DFT results

With DFT (PBE), we obtain for Cu₃In₂AlO₆ [C2/m, monoclinic] (under 3 GPa) a ΔV/V of -2.262 %.
Calculations on Ba₂MnGe₂O₈ [P4bm, tetragonal] with r2SCAN meta-GGA yield a largest single-site spin moment (m_max) of 2.670 Bohr magnetons.
Calculations on a nanosheet of antimony selenide (Sb₂Se₃) with PBE+SOC yield an ionisation energy of 5.48 eV.
Calculations on O1-nickel dioxide with PBE+D3(BJ) yield a bulk elastic modulus of 66 GPa.
Calculations on ordered Sn₀.₂₅Ge₀.₅Si₀.₂₅O₂ [Immm, orthorhombic] with PBE0@PBE yield a computed E_gap of 4.55 eV.
Calculations on CdTiH₃F₃ [Pmmm, orthorhombic] with SevenNet-l3i5 (machine-learned potential) (remark: doubtful: it relaxed to a cell whose proportions differ from the given one's by over 8%) yield a heat of formation of -1.41 eV per atom.
With DFT-LDA, we obtain for InB₃N₄ [P4̄3m, cubic] an electron band mass of 0.86 m_e.
With DFT (PBEsol), we obtain for PtPd5Si3 [Amm2] a heat of formation of -0.76 eV per atom.
Calculations on GdIr₂Cd₂Al₈ [Cmcm, orthorhombic] with PBE+U yield a length of lattice vector a of 9.384 Å, a b lattice parameter of 10.37 Å and a unit-cell edge length c of 9.196 Å.
With DFT (PBEsol), we obtain for GaNbC₂ [P6₃mc, hexagonal] (remark: without LO-TO splitting) a highest-frequency Γ mode without LO–TO splitting of 777 cm-1.
Calculations on PbGe₅ [I4̄m2, tetragonal] with DFT-LDA yield a bulk elastic modulus of 61 GPa.
With DFT (PBEsol), we obtain for Ta3W2C5 [C2/m] (-4.5% biaxial strain in the (001) plane) a V/N of 10.1 Å^3/atom.
With rev-vdW-DF2, we obtain for ordered W₀.₅Mo₀.₅Se₀.₂₅Te₁.₇₅ [P3m1, trigonal] a hole effective mass mh* harmonically averaged over directions of 1.381 m_e.
With RPBE, we obtain for BaCa₂PbO [P4/mmm, tetragonal] a computed E_gap of 0.00 eV.
With DFT-LDA, we obtain for SnCSi₁₄ [P4̄2m, tetragonal] a V/N of 18.9 Å^3/atom.
As measured, YNbO4 (C2/c) at ambient pressure has an optical gap of 4.4 eV (luminescence excitation spectrum). With DFT-LDA, we obtain for yttrium niobate (YNbO₄) [P4̄m2, tetragonal] (under 5 GPa) a computed E_gap of 1.47 eV.
Experimentally, MnNi3 (phase not stated) has a saturation moment per atom of 1.02 μB. With DFT (PBE), we obtain for MnNi₃ [P6̄m2, hexagonal] a magnetic moment of 0.00 μB/atom.
Calculations on a sheet of CdI2 with HSE06 hybrid DFT yield a computed E_gap of 3.49 eV.
Calculations on K₂Hg₃Ge₂Te₈ [C2, monoclinic] with PET-OMat-S (machine-learned potential) (remark: without LO-TO splitting) yield a highest-frequency Γ mode without LO–TO splitting of 224 cm-1.
With revPBE, we obtain for GaAl₅P₆ [Cm, monoclinic] (remark: doubtful: it includes the strain energy of another functional's geometry) a heat of formation of -0.59 eV per atom.
With PET-MAD-S 1.6 (machine-learned potential), we obtain for ZnN₄H₈Br₂ [C2/m, monoclinic] a V/N of 10.5 Å^3/atom.
With DFT-LDA, we obtain for CuCo [R3̄m, rhombohedral] a D(E) averaged from about 0.2 eV below to about 0.2 eV above EF of 1.031 states/eV per atom, an average band velocity magnitude at EF of 3.321 10⁵ m/s, a DOS spin polarization near EF of -66.10 % and a largest single-site spin moment (m_max) of 1.538 Bohr magnetons.
Calculations on GeZrO4 [P-4m2] with optB86b-vdW yield a computed direct band gap of 1.038 eV.
With DFT (PBE), we obtain for FeCo3B4 [Pm] (+1.5% uniaxial strain along [001]) a D(E) averaged from about 0.2 eV below to about 0.2 eV above EF of 0.516 states/eV per atom, a DOS spin polarization near EF of -44.99 %, a largest single-site spin moment (m_max) of 1.076 Bohr magnetons, a strain energy per atom of 1.453 meV per atom and a longitudinal stress in uniaxial tension (+) or compression (−) of 3.745 GPa.
Calculations on LaBaAlTiO₆ [F4̄3m, cubic] with r2SCAN meta-GGA yield a heat of formation of -3.52 eV per atom.
Calculations on tetragonal germanium dioxide (ε_[110] = -0.75%, uniaxial) with PET-OMat-S (machine-learned potential) yield a strain energy per atom of 0.659 meV per atom and a longitudinal stress in uniaxial tension (+) or compression (−) of -2.865 GPa.
With MACE-MPA-0 (machine-learned potential), we obtain for CrMoN2 [P-3m1] (-2.25% biaxial strain in the (11-20) plane) a strain energy per atom of 21.44 meV per atom and a half-trace of the in-plane stress tensor (compression negative) of -16.40 GPa.
Calculations on bismuth phosphate (BiPO₄) [Cmcm, orthorhombic] with PBE+D3 yield a hole effective mass mh* harmonically averaged over directions of 0.756 m_e.
Calculations on Al2InN3 [Cmc21] with HSE06@PBE yield a computed direct band gap of 3.314 eV.
With r2SCAN meta-GGA, we obtain for KFe₂BiAs [I4mm, tetragonal] a D(E) averaged from about 0.2 eV below to about 0.2 eV above EF of 0.490 states/eV per atom, a DOS spin polarization near EF of -3.06 % and a largest single-site spin moment (m_max) of 2.276 Bohr magnetons.
Calculations on ZrTiSiGe [Pmmm] with PET-OMat-S (machine-learned potential) yield a bulk elastic modulus of 113 GPa.
With r2SCAN meta-GGA, we obtain for HfVSe₄ [P3̄m1, trigonal] a magnetic moment of 0.18 μB/atom.